{"compound": "cubic GaN(110)/MgAl2O4(110) interface", "method": "r²SCAN+rVV10 with HSE06 band edges", "valence band discontinuity ΔEv (positive if higher in the film) [eV]": 1.94, "conduction band discontinuity ΔEc (positive if higher in the film) [eV]": -2.32}
{"compound": "LaYO3(001)/HfPdSn(110) interface", "method": "r²SCAN+rVV10 with HSE06 band edges", "valence band discontinuity ΔEv (positive if higher in the film) [eV]": -3.84, "conduction band discontinuity ΔEc (positive if higher in the film) [eV]": 1.94}
{"compound": "MgWO4(110)/InP(110) interface", "method": "r²SCAN+rVV10 with HSE06 band edges", "valence band discontinuity ΔEv (positive if higher in the film) [eV]": -3.06, "conduction band discontinuity ΔEc (positive if higher in the film) [eV]": 0.372}
{"compound": "Pmn21 Cu2ZnSiS4(010) on P63/mmc MoTe2(0001)", "method": "r²SCAN+rVV10 with HSE06 band edges", "valence band discontinuity ΔEv (positive if higher in the film) [eV]": -0.121, "conduction band discontinuity ΔEc (positive if higher in the film) [eV]": 1.37}
{"compound": "Pnma BaBr2(001) on P3221 SiO2(10-10)", "method": "r²SCAN+rVV10 with HSE06 band edges", "valence band discontinuity ΔEv (positive if higher in the film) [eV]": 1.50, "conduction band discontinuity ΔEc (positive if higher in the film) [eV]": -1.17}
{"compound": "I4/mmm Cs2HgO2(001) on Fm-3m BaTe(100)", "method": "r²SCAN+rVV10 with HSE06 band edges", "valence band discontinuity ΔEv (positive if higher in the film) [eV]": -0.624, "conduction band discontinuity ΔEc (positive if higher in the film) [eV]": 0.740}
{"compound": "RbAu(110)/trigonal SiO2(01-11) interface", "method": "r²SCAN+rVV10 with HSE06 band edges", "valence band discontinuity ΔEv (positive if higher in the film) [eV]": 5.54, "conduction band discontinuity ΔEc (positive if higher in the film) [eV]": -2.15}
{"compound": "hexagonal GaN(10-10)/YScO3(110) interface", "method": "r²SCAN+rVV10 with HSE06 band edges", "valence band discontinuity ΔEv (positive if higher in the film) [eV]": 1.63, "conduction band discontinuity ΔEc (positive if higher in the film) [eV]": -1.47}
{"compound": "P-4m2 CdZnTe2(001) [zincblende (100)] on Fm-3m MgO(100)", "method": "r²SCAN+rVV10 with HSE06 band edges", "valence band discontinuity ΔEv (positive if higher in the film) [eV]": 2.25, "conduction band discontinuity ΔEc (positive if higher in the film) [eV]": -2.91}
{"compound": "RbHoSe2(10-14)/InS(010) interface", "method": "r²SCAN+rVV10 with HSE06 band edges", "remark": "4f levels left out", "valence band discontinuity ΔEv (positive if higher in the film) [eV]": 1.43, "conduction band discontinuity ΔEc (positive if higher in the film) [eV]": 2.11}
{"compound": "rhombohedral Al2O3(11-23)/SeO2(100) interface", "method": "r²SCAN+rVV10 with HSE06 band edges", "valence band discontinuity ΔEv (positive if higher in the film) [eV]": 3.01, "conduction band discontinuity ΔEc (positive if higher in the film) [eV]": 6.19}
{"compound": "R-3m Ba3V2O8(0001) on Fm-3m SrS(100)", "method": "r²SCAN+rVV10 with HSE06 band edges", "valence band discontinuity ΔEv (positive if higher in the film) [eV]": -2.03, "conduction band discontinuity ΔEc (positive if higher in the film) [eV]": -0.103}
{"compound": "MnO(100)/TiO2(110) (P4_2/mnm) interface", "method": "r²SCAN+rVV10 with HSE06 band edges", "valence band discontinuity ΔEv (positive if higher in the film) [eV]": 1.43, "conduction band discontinuity ΔEc (positive if higher in the film) [eV]": 1.06}
{"compound": "SrO(100)/MgO(100) interface", "method": "r²SCAN+rVV10 with HSE06 band edges", "valence band discontinuity ΔEv (positive if higher in the film) [eV]": 0.454, "conduction band discontinuity ΔEc (positive if higher in the film) [eV]": -1.46}
{"compound": "R-3m NaRhO2(0001) on P-3m1 ZrS2(0001)", "method": "r²SCAN+rVV10 with HSE06 band edges", "valence band discontinuity ΔEv (positive if higher in the film) [eV]": 0.282, "conduction band discontinuity ΔEc (positive if higher in the film) [eV]": 1.86}
{"compound": "LaYO3(110)/Li2Te(111) interface", "method": "r²SCAN+rVV10 with HSE06 band edges", "valence band discontinuity ΔEv (positive if higher in the film) [eV]": -1.82, "conduction band discontinuity ΔEc (positive if higher in the film) [eV]": 1.62}
{"compound": "Fm-3m Rb2O(110) on R-3m TlSbTe2(10-14)", "method": "r²SCAN+rVV10 with HSE06 band edges", "valence band discontinuity ΔEv (positive if higher in the film) [eV]": -1.47, "conduction band discontinuity ΔEc (positive if higher in the film) [eV]": 1.16}
{"compound": "BaCu2S2(101)/Si(111) interface", "method": "r²SCAN+rVV10 with HSE06 band edges", "valence band discontinuity ΔEv (positive if higher in the film) [eV]": -0.690, "conduction band discontinuity ΔEc (positive if higher in the film) [eV]": 0.226}
{"compound": "BaAu2P4(011)/ZrSe2(0001) interface", "method": "r²SCAN+rVV10 with HSE06 band edges", "valence band discontinuity ΔEv (positive if higher in the film) [eV]": 0.440, "conduction band discontinuity ΔEc (positive if higher in the film) [eV]": 0.361}
{"compound": "tetragonal ZrO2(101)/AgCu2PS4(010) interface", "method": "r²SCAN+rVV10 with HSE06 band edges", "valence band discontinuity ΔEv (positive if higher in the film) [eV]": -2.53, "conduction band discontinuity ΔEc (positive if higher in the film) [eV]": 0.672}
{"compound": "C2/m As2Te3(001) on I4/mmm Ba4Sb2O(101)", "method": "r²SCAN+rVV10 with HSE06 band edges", "valence band discontinuity ΔEv (positive if higher in the film) [eV]": -0.200, "conduction band discontinuity ΔEc (positive if higher in the film) [eV]": -0.490}
{"compound": "AgI(111)A/hexagonal MoTe2(0001) interface, fit 2", "method": "r²SCAN+rVV10 with HSE06 band edges", "valence band discontinuity ΔEv (positive if higher in the film) [eV]": 0.0486, "conduction band discontinuity ΔEc (positive if higher in the film) [eV]": 1.12}
{"compound": "InSe(0001) (P-6m2)/InGaO3(0001) interface", "method": "r²SCAN+rVV10 with HSE06 band edges", "valence band discontinuity ΔEv (positive if higher in the film) [eV]": 2.11, "conduction band discontinuity ΔEc (positive if higher in the film) [eV]": -0.0835}
{"compound": "GaSe(0001) (P6_3/mmc)/WS2(0001) interface", "method": "r²SCAN+rVV10 with HSE06 band edges", "valence band discontinuity ΔEv (positive if higher in the film) [eV]": 0.0460, "conduction band discontinuity ΔEc (positive if higher in the film) [eV]": 0.336}